| compound | system | method | remark | computed gap between the filled and empty levels at Γ (in a periodic sheet of 77 atoms) [eV] |
|---|---|---|---|---|
| one O2 molecule on free-standing monolayer 1H-MoS2 with a vacancy of one Mo and three of its S neighbours (cut from the upper face) | in its physisorption well on the upper side | r2SCAN+rVV10 | the defect has reconstructed, with an atom moved to another site; the molecule can also react with the sheet | 0.94 |